DFT results

1. amorphous SiO2 film surface with an areal OH density of 4.1/nm², reaction [C4H9O3P]H* + Hf(NEtMe)4 → [C4H9O3P]Hf(NEtMe)3* + HNEtMe (Hf(NEtMe)4 = tetrakis(ethylmethylamido)hafnium) at a full inhibitor layer of butylphosphonic acid (bound by BuPO3H2 + OH* → PC4H10O3* + H2O; 3.4 per nm²), 1.45 nm² slab cell, gas phase at 10 Pa: transition-state theory on ωB97M-V//r2SCAN+rVV10 (remark: not checked against measurements; a chelated product may be lower; one patch of a glass that a learned potential made; the slab has a lower form; with estimated vibrations) log10 of the rate constant of desorption of the gaseous product in s⁻¹ (250 °C) 12.3
2. Li2Rh3B2 (space group Pbam, no. 55), at the r2SCAN equilibrium geometry, lattice constants ordered c < a < b: r2SCAN product ρλ of resistivity and mean free path (constant mean free path, along a) 23.8 ×10⁻¹⁶ Ω m², product ρλ of resistivity and mean free path (constant mean free path, along b) 27.2 ×10⁻¹⁶ Ω m², product ρλ of resistivity and mean free path (constant mean free path, along c) 18.1 ×10⁻¹⁶ Ω m², product ρλ of resistivity and mean free path (constant mean free path, from the conductivity's mean over directions) 22.4 ×10⁻¹⁶ Ω m²
3. surface reaction SiH3F_ads → SiH3_ads + F_ads on single-crystal W(110): RPBE//rev-vdW-DF2 (remark: it probably has a faster way to split) activation barrier from the adsorbed reactant 0.71 eV, energy of the transition state relative to the gas-phase reactant -1.41 eV
4. Ba-substituted perovskite SrZrO3 (4 Ba on Sr sites per 8 formula units), one SQS supercell at zero stress, Pmm2 symmetry, apc ≤ bpc ≤ cpc: PBEsol (remark: the same calculation in PBEsol on the r2SCAN+rVV10 structure missed its lab check) optical permittivity along a 4.79, optical permittivity along b 4.79, optical permittivity along c 4.87